DD-PBE0 run on substitutional H on an O site in amorphous indium lanthanum oxide (In/La = 5/1), mean over sites, Fermi level at the conduction band minimum, against ½O2 and ½H2 (remark: a learned potential made the glass; not checked against measurements) finished: defect formation energy E^f[X^q] for q = +1 = 3.27 eV
DD-RSH-CAM run on rhombohedral barium metatitanate, Fe substitutional on Ti (FeTi) (remark: a further charge may be stable; this method missed its lab check) finished: lowest thermodynamically stable charge state = -2 e
PBEsol on HSE06 geometries run on HfZrO4 (Pc), C on O's site next to F on O's site, polar orthorhombic phase, Hf and Zr in alternate (001) planes, charge -2, spin 1/2, on the O site with 1 Hf and 2 Zr at a mean 2.11 Å and the O site with 2 Hf and 2 Zr at a mean 2.19 Å, about C1 symmetry, nucleus: O with 2 Zr at 2.01 to 2.20 Å and 1 Hf at 2.08 Å, 2.2 Å from the atom with the most spin finished: isotropic ¹⁷O hyperfine constant A_iso = -4.16 MHz, A_dip(¹⁷O) (A∥ = A_iso + 2A_dip) = -3.15 MHz, nuclear quadrupole coupling constant of ¹⁷O = 1.58 MHz, Voronoi spin population of the atom = 0.051 electrons
LAK with a full core hole on r2SCAN geometries run on amorphous gallium-zinc oxide (1:1 Ga:Zn), O atom (neighbours Ga at 1.84 Å (which has 4 O), Ga at 1.85 Å (4 O), Zn at 1.93 Å (4 O); 3.76 Å from the defect) at an O vacancy (charge +2; the missing O was bonded to 2 Ga and 1 Zn; nearest metals Ga at 1.9 Å, Zn at 2.0 Å, Ga at 2.7 Å, Ga at 3.3 Å and Zn at 3.4 Å), 1 eV broadening, energy scale calibrated to ZnO's measured peak (remark: such values missed their lab check; a learned potential made the glass) finished: O K-edge absorption onset at a cross section of 0.25 Mb = 532.83 eV, centroid energy of the O K-edge absorption spectrum between 528 and 548 eV = 538.60 eV, E_peak (O K-edge XAS, peak 1 of 3) = 536.8 eV, absorption peak position E_peak at the O K edge (peak 2 of 3) = 543.0 eV, energy position of peak 3 of 3 in the O K-edge absorption spectrum = 545.2 eV
HISS + transition-state theory with r2SCAN prefactors run on a-In-Ga-Zn-O (In:Ga:Zn = 2:1:2) containing an Cl_i defect, mean over sites (remark: a learned potential made the glass; not checked against measurements; a lower hop is often missed; one hop doesn't show how mobile it is) finished: lg of the lowest-barrier Cl migration-hop rate in s⁻¹, charge -1, at 100 °C = -6.5, lg of the lowest-barrier Cl migration-hop rate in s⁻¹, charge -1, at 250 °C = -0.9, lg of the lowest-barrier Cl migration-hop rate in s⁻¹, charge -1, at 400 °C = 2.3
DFT (PBEsol) run on platinum (No. 225), A-step kink (close-packed edge, square microfacet) on (111) terraces, unreconstructed, from the vicinal (15 13 23) surface with kinks 12.5 Å apart and terraces 9.1 Å wide (remark: the same calculation in r2SCAN+rVV10 missed its lab check) finished: estimated mean kink–kink distance for noninteracting thermal kinks at T = 25 °C = 200 nm, estimated mean kink–kink distance for noninteracting thermal kinks at T = 200 °C = 14 nm, estimated mean kink–kink distance for noninteracting thermal kinks at T = 400 °C = 3.8 nm
HSE06 hybrid DFT run on monoclinic zirconium(IV) oxide (No. 14), Pb substitutional on Zr (PbZr) (remark: a further charge may be stable) finished: most positive thermodynamically stable charge state = 0.00 e, lowest thermodynamically stable charge state = -2 e
r2SCAN+rVV10 run on polar orthorhombic (Pca21) ZrO2 with La on 12.5% of the cation sites and W on 6.25% of the cation sites, stress-free, one quasi-random Zr26La4W2O64 cell, single domain, axis 1 the long one and 3 along the polarization as counted from fluorite (remark: not checked against measurements) finished: elastic tensor component C44 = 70 GPa, elastic tensor component C55 = 61 GPa, elastic tensor component C66 = 90 GPa
r2SCAN ΔSCF on r2SCAN+rVV10 geometries run on bare Mo(110), surface Mo atom (bonded to 10 Mo, and to W and 2 Cl of the adsorbate; 0.1 Å above the adsorbate-free surface's top heavy atom) beside intact adsorbed WOCl4, coverage 0.89 per nm² (remark: its lab check passed, but had no case like this; partly dissociated, with a bond stretched by over 18%; at best metastable, as a reacted form is lower) finished: Mo 3d5/2 binding energy (referenced to the Fermi level, calibrated to one measured line) = 227.94 eV, Mo 3d5/2 chemical shift referenced to the substrate's own Mo 3d5/2 line = 0.04 eV, Mo 3d5/2 initial-state shift vs. the substrate line = 0.11 eV, ΔBE_final(Mo 3d5/2) vs. substrate peak = -0.07 eV
r2SCAN on r2SCAN+rVV10 geometries run on vitreous Al3O3N, reaction Al-O + H2 → Al-H + H-O of one molecule with one Al-O bond, at one 1.76 Å bond picked as typical, with the attacked Al bonded to 2 O and 2 N, and the leaving O to 3 Al at angles of 93° and 137° to the bond (remark: the same calculation in r2SCAN+rVV10 missed its lab check on reaction energies; a learned potential made the glass; other bonds change too; the search is unsure in glasses with a metal; the attacked bond doesn't fully break) finished: reaction energy relative to the gas-phase molecule and the pristine glass (negative = exothermic) = 2.24 eV
HISS run on an O vacancy near the interface of amorphous Al2O3 on ZnO(11-20), 3.8 Å into the ZnO from interface 1, total charge 0, reaction: the O vacancy + H2 → 2 H on its cations (remark: one path at one site in one model; not checked against measurements) finished: EIS relative to neutral site + H2(g) = 1.83 eV, transition-state energy, ETS, with the bare neutral site and H2 in the gas phase as the energy zero = 2.21 eV, final-state energy relative to the isolated neutral site and gas-phase H2 = 0.30 eV
r2SCAN meta-GGA run on amorphous mixed oxide of indium, gallium and zinc in the atomic proportions 3:1:2, O atom (of a hydroxyl; neighbours Ga at 1.86 Å (which has 5 O), In at 2.11 Å (6 O); H at 1.015 Å; 1.01 Å from the defect) at interstitial H (charge +1; as a hydroxyl; nearest metals Ga at 2.3 Å, In at 2.7 Å, In at 2.7 Å, In at 2.9 Å and In at 2.9 Å) (remark: not checked against measurements; a learned potential made the glass; includes a lasting rearrangement of the glass; without the cell's charged background, about 0.2 eV higher per unit of positive charge; with the core hole its sign may differ) finished: O 1s XPS binding energy shift (initial-state approximation) referenced to the mean of all O sites in the defect-free film = 0.02 eV, initial-state oxygen 1s core-electron binding energy minus that of the same atom without the defect = 0.50 eV